First-principles data

Q: What does r2SCAN-D4//ωB97X-D3(BJ) give for the gas-phase oxidative addition MoCp2 + H2 → MoH2Cp2 (remark: the same calculation in ωB97M-V missed its lab check on activation energies)?
A: The enthalpic barrier at 298 K from infinitely separated reactants along the triplet reaction path is 66.6 kJ mol⁻¹.

Q: What does ωB97M(2)//PBE0-D3(BJ) give for the gas-phase reaction SiMe(NMe2)3 → SiHMe(NMe2)2 + MeN=CH2 (remark: not checked against measurements)?
A: The enthalpy of activation at 298 K (one step) is 334.8 kJ mol⁻¹.

Task: estimate the r2SCAN-D4//PBE0-D3(BJ) result for the gas-phase reaction Ca(NMe2)2 → CaH(NMe2) + MeN=CH2 (remark: not checked against measurements; the saddle lies below the separated products).
Answer: enthalpy of activation at 298 K (one step) 92.9 kJ mol⁻¹

Task: estimate the ωB97M-V//ωB97X-D3(BJ) result for the gas-phase protolysis Rh(acac)(cod) + N2H4 → Rh(NH2NH)(cod) + Hacac (Hacac: acetylacetone (enol), acac: acetylacetonate, cod: 1,5-cyclooctadiene) (remark: this method missed its lab check on activation energies; the saddle lies below the separated products).
Answer: activation enthalpy ΔH‡ at 298 K for the singlet pathway from isolated reactants 66.6 kJ mol⁻¹

Task: estimate the PBE0-D3(BJ) result for the gas-phase reaction HfCl4 + H2O → HfCl3(OH) + HCl (remark: not checked against measurements; the saddle lies below the separated products; the barrier from the reactants' complex may be much higher).
Answer: single-step enthalpy of the transition state relative to separated reactants at 298 K 11.7 kJ mol⁻¹ and entropy of activation at 298 K and 1 bar (elementary step, from separated reactants) -131 J/(mol K)

Q: What does PBE0-D3(BJ)//ωB97X-D3(BJ) give for the gas-phase ligand exchange TaBr5 + SiH2Cl2 → TaHBr4 + SiHBrCl2 (remark: not checked against measurements)?
A: The activation enthalpy ΔH‡ at 298 K for the singlet pathway from isolated reactants is 52.9 kJ mol⁻¹.

Q: What does PW6B95-D3(BJ)//ωB97X-D3(BJ) give for the gas-phase reaction CH3CH2SH + cyclo[NHSiH2NHSiH2] → CH3CH2SSiH2NHSiH2NH2 (second reactant: a molecular model of a silazane ring of two Si; surface modeled: silicon nitride) (remark: not checked against measurements; a structure keeps a stray imaginary mode)?
A: The activation enthalpy ΔH‡ at 298 K for the singlet pathway from isolated reactants is 84.7 kJ mol⁻¹.

Task: estimate the PW6B95-D3(BJ)//ωB97X-D3(BJ) result for MoOCl3 + Si2H6 → MoO(SiH3)Cl2 + SiH3Cl (silylation, gas phase) (remark: not checked against measurements).
Answer: activation enthalpy ΔH‡ at 298 K for the doublet pathway from isolated reactants 72.1 kJ mol⁻¹

Q: What does r2SCAN-D4//ωB97X-D3(BJ) give for the gas-phase protolysis Ru(EtCp)2 + CH3OH → Ru(CH3O)(EtCp) + EtCpH (EtCpH: 1-ethylcyclopentadiene) (remark: the same calculation in ωB97M-V missed its lab check on activation energies; the saddle lies below the separated products)?
A: The activation enthalpy ΔH‡ at 298 K for the singlet pathway from isolated reactants is 158.4 kJ mol⁻¹.

Task: estimate the PW6B95-D3(BJ)//ωB97X-D3(BJ) result for the gas-phase silylation Al(CH3CH(CH3)O)(CH3)2 + Si2H6 → Al(SiH3)(CH3)2 + SiH3OCH(CH3)2 (remark: not checked against measurements; the saddle lies below the separated products).
Answer: activation enthalpy ΔH‡ at 298 K for the singlet pathway from isolated reactants 29.5 kJ mol⁻¹

Q: What does PW6B95-D3(BJ)//ωB97X-D3(BJ) give for the gas-phase protolysis Co(CH2CHCH2)(CO)3 + HCl → CoCl(CO)3 + CH3CHCH2 (remark: the same calculation in ωB97M-V missed its lab check on activation energies)?
A: The enthalpic barrier at 298 K from infinitely separated reactants along the triplet reaction path is 68.2 kJ mol⁻¹.

Q: What does PBE0-D3(BJ)//ωB97X-D3(BJ) give for the gas-phase oxidative addition IrCp(CO) + SiH2Cl2 → IrH(SiHCl2)Cp(CO) (remark: the same calculation in ωB97M-V missed its lab check on activation energies; strong spin-orbit coupling is left out)?
A: The enthalpic barrier at 298 K from infinitely separated reactants along the triplet reaction path is -13.1 kJ mol⁻¹.

Q: What does r2SCAN-D4//ωB97M-V give for the gas-phase reaction Se(NMe2)2 + H2O → Se(NMe2)(OH) + HNMe2 (remark: not checked against measurements; the barrier from the reactants' complex may be much higher)?
A: The single-step enthalpy of the transition state relative to separated reactants at 298 K is 109.1 kJ mol⁻¹.

Q: What does PBE0-D3(BJ) give for the gas-phase reaction Mo(CH2CHCH2)4 → Mo(CH2CHCH2)2 + CH2CHCH2CH2CHCH2 (remark: the same calculation in ωB97M-V missed its lab check on main-group barriers; the saddle lies below the separated products; the products need a change of spin)?
A: The activation enthalpy at 298 K (one step) is 123.4 kJ mol⁻¹ and the single-step activation entropy at 298 K and 1 bar is 7 J/(mol K).

Q: What does r2SCAN-D4//PBE0-D3(BJ) give for the gas-phase reaction AlH2(NiPr2) → AlH + HNiPr2 (remark: not checked against measurements; the program warned about an electronic state)?
A: The enthalpy of activation at 298 K (one step) is 251.3 kJ mol⁻¹.

Task: estimate the r2SCAN-D4//PBE0-D3(BJ) result for the gas-phase reaction TiCp2Cl2 + NH3 → TiCpCl2(NH2) + CpH (remark: not checked against measurements; the barrier from the reactants' complex may be much higher).
Answer: single-step enthalpy of the transition state relative to separated reactants at 298 K 87.6 kJ mol⁻¹

Task: estimate the PBE0-D3(BJ) result for the gas-phase reaction Nb(NtBu)(NEt2)3 → Nb(NtBu)H(NEt2)2 + EtN=CHMe (remark: not checked against measurements; the saddle lies below the separated products).
Answer: enthalpy of activation at 298 K (one step) 168.1 kJ mol⁻¹ and single-step entropy of activation, ΔS‡, at 298 K and 1 bar -19 J/(mol K)

Q: What does PW6B95-D3(BJ)//ωB97X-D3(BJ) give for the gas-phase formation of Al(NH2NH)(CH3)2 and CH4 from Al(CH3)3 and N2H4 by protonolysis (remark: the same calculation in ωB97M-V missed its lab check on activation energies)?
A: The activation enthalpy ΔH‡ at 298 K for the singlet pathway from isolated reactants is 15.8 kJ mol⁻¹.

Q: What does PBE0-D3(BJ)//ωB97X-D3(BJ) give for the gas-phase ligand exchange Ru(C2H5)Cp(CO)2 + Si2H6 → RuHCp(CO)2 + CH3CH2SiH2SiH3 (remark: not checked against measurements; part of the path wasn't followed, so the barrier may be higher)?
A: The activation enthalpy ΔH‡ at 298 K for the singlet pathway from isolated reactants is 156.7 kJ mol⁻¹.

Q: What does PBE0-D3(BJ) give for the gas-phase reaction Cu(NEt2) → CuH + EtN=CHMe (remark: not checked against measurements)?
A: The enthalpy of activation at 298 K (one step) is 137.0 kJ mol⁻¹ and the single-step entropy of activation, ΔS‡, at 298 K and 1 bar is -2 J/(mol K).

Q: What does ωB97M-V//PBE0-D3(BJ) give for the gas-phase reaction InCl2(NEt2) → InCl2(NHEt) + C2H4 (remark: not checked against measurements; the program warned about an electronic state)?
A: The enthalpy of activation at 298 K (one step) is 284.4 kJ mol⁻¹, the single-step Gibbs free energy barrier at 298 K and 1 bar is 283 kJ mol⁻¹, the single-step Gibbs free energy barrier at 500 K and 1 bar is 283 kJ mol⁻¹ and the single-step Gibbs free energy barrier at 700 K and 1 bar is 282 kJ mol⁻¹.

Task: estimate the rev-vdW-DF2//PBE0-D3(BJ) result for the gas-phase reaction Si(CH3)3(N(C(CH3)(NCH3))(CH3)) → Si(CH2)(CH3)(N(C(CH3)(NCH3))(CH3)) + CH4 (remark: the same calculation in ωB97M-V missed its lab check on main-group barriers).
Answer: activation enthalpy at 298 K (one step) 289.4 kJ mol⁻¹

Q: What does ωB97M(2)//PBE0-D3(BJ) give for the gas-phase reaction Sc(MeCp)3 → Sc(cyclo[C(CH2)CHCHCHCH])(MeCp) + MeCpH (MeCpH: 1-methylcyclopentadiene) (remark: the same calculation in ωB97M-V missed its lab check on main-group barriers; the saddle lies below the separated products; a bond opens before this saddle, over an unknown barrier)?
A: The activation enthalpy at 298 K (one step) is 180.0 kJ mol⁻¹.

Q: What does ωB97M-V//ωB97X-D3(BJ) give for the gas-phase formation of MoO2(NH2NH)F and HF from MoO2F2 and N2H4 by protonolysis (remark: this method missed its lab check on activation energies; the saddle lies below the separated products)?
A: The activation enthalpy ΔH‡ at 298 K for the singlet pathway from isolated reactants is 6.3 kJ mol⁻¹.